Calculated properties

KSiBO4 (Cm) by DD-r²SCANH -> energy by which the lowest direct gap exceeds the band gap with the DD-r2SCANH functional 0.06 eV
PdSe6Br2 (P-1) by DD-r²SCANH with spin-orbit coupling -> energy by which the lowest direct gap exceeds the band gap with the DD-r2SCANH functional 0.00 eV
calcite-type CdCO3 by DD-r²SCANH with spin-orbit coupling -> energy by which the lowest direct gap exceeds the band gap with the DD-r2SCANH functional 0.84 eV
Sn3O4 (P2_1/c) by DD-r²SCANH with spin-orbit coupling -> energy by which the lowest direct gap exceeds the band gap with the DD-r2SCANH functional 0.27 eV
NaSbSe2 (P2_1/c) by DD-r²SCANH with spin-orbit coupling -> energy by which the lowest direct gap exceeds the band gap with the DD-r2SCANH functional 0.02 eV
GaLi2NaP2 (I-42d) by DD-r²SCANH with spin-orbit coupling -> energy by which the lowest direct gap exceeds the band gap with the DD-r2SCANH functional 0.00 eV
ZnLa3NaO6 (R-3c) by DD-r²SCANH with spin-orbit coupling -> energy by which the lowest direct gap exceeds the band gap with the DD-r2SCANH functional 0.02 eV
Bi2O2S (Pnma) by DD-r²SCANH with spin-orbit coupling -> energy by which the lowest direct gap exceeds the band gap with the DD-r2SCANH functional 0.43 eV
alpha-Na3PS4 by DD-r²SCANH -> energy by which the lowest direct gap exceeds the band gap with the DD-r2SCANH functional 0.00 eV
AlZnNaN2 (P2/m) by DD-r²SCANH with spin-orbit coupling -> energy by which the lowest direct gap exceeds the band gap with the DD-r2SCANH functional 0.05 eV
Na2MgSiO4 (Pc) by DD-r²SCANH -> energy by which the lowest direct gap exceeds the band gap with the DD-r2SCANH functional 0.11 eV
La2GaAlO6 (P21/c) by DD-r²SCANH with spin-orbit coupling -> energy by which the lowest direct gap exceeds the band gap with the DD-r2SCANH functional 0.00 eV
AlLuCs2O4 (P2_1) by DD-r²SCANH with spin-orbit coupling -> energy by which the lowest direct gap exceeds the band gap with the DD-r2SCANH functional 0.00 eV
Mg7CaTe16O40 (P222) by DD-r²SCANH with spin-orbit coupling -> energy by which the lowest direct gap exceeds the band gap with the DD-r2SCANH functional 0.00 eV
ScMgYSe4 (Imma) by DD-r²SCANH with spin-orbit coupling -> energy by which the lowest direct gap exceeds the band gap with the DD-r2SCANH functional 0.00 eV
MgLi7N3 (R-3m) by DD-r²SCANH -> energy by which the lowest direct gap exceeds the band gap with the DD-r2SCANH functional 1.00 eV
NbS2Br2 (C2/m) by DD-r²SCANH with spin-orbit coupling -> energy by which the lowest direct gap exceeds the band gap with the DD-r2SCANH functional 0.01 eV
CdNa2Se2 (P3m1) by DD-r²SCANH with spin-orbit coupling -> energy by which the lowest direct gap exceeds the band gap with the DD-r2SCANH functional 0.00 eV
ilmenite-type SnMgO3 by DD-r²SCANH with spin-orbit coupling -> energy by which the lowest direct gap exceeds the band gap with the DD-r2SCANH functional 0.21 eV
TeO2 (P2_1/c) by DD-r²SCANH with spin-orbit coupling -> energy by which the lowest direct gap exceeds the band gap with the DD-r2SCANH functional 0.00 eV
Rb2GaB5O10·4H2O (C222_1) by DD-r²SCANH with spin-orbit coupling -> energy by which the lowest direct gap exceeds the band gap with the DD-r2SCANH functional 0.00 eV
RbOCN (Cm) by DD-r²SCANH with spin-orbit coupling -> energy by which the lowest direct gap exceeds the band gap with the DD-r2SCANH functional 0.09 eV
PdCdCs2Cl6 (I4/mmm) by DD-r²SCANH with spin-orbit coupling -> energy by which the lowest direct gap exceeds the band gap with the DD-r2SCANH functional 0.41 eV
NiCs2O4 (Pnma) by DD-r²SCANH with spin-orbit coupling -> energy by which the lowest direct gap exceeds the band gap with the DD-r2SCANH functional 0.03 eV
KGeO5P (Pna2_1) by DD-r²SCANH with spin-orbit coupling -> energy by which the lowest direct gap exceeds the band gap with the DD-r2SCANH functional 0.00 eV
AlBe2LiS4 (Pmn2_1) by DD-r²SCANH -> energy by which the lowest direct gap exceeds the band gap with the DD-r2SCANH functional 0.21 eV
LiGe2N3 (Cmc21) by DD-r²SCANH with spin-orbit coupling -> energy by which the lowest direct gap exceeds the band gap with the DD-r2SCANH functional 0.00 eV
BiLaBa2O6 (Fm-3m) by DD-r²SCANH with spin-orbit coupling -> energy by which the lowest direct gap exceeds the band gap with the DD-r2SCANH functional 0.45 eV
Li7N2Br (R-3m) by DD-r²SCANH with spin-orbit coupling -> energy by which the lowest direct gap exceeds the band gap with the DD-r2SCANH functional 0.06 eV
Ba2MgB2O6 (R-3m) by DD-r²SCANH with spin-orbit coupling -> energy by which the lowest direct gap exceeds the band gap with the DD-r2SCANH functional 0.00 eV
KH3C2O6 (R-3) by DD-r²SCANH -> energy by which the lowest direct gap exceeds the band gap with the DD-r2SCANH functional 0.01 eV
CaCs2F4 (I4/mmm) by DD-r²SCANH with spin-orbit coupling -> energy by which the lowest direct gap exceeds the band gap with the DD-r2SCANH functional 0.14 eV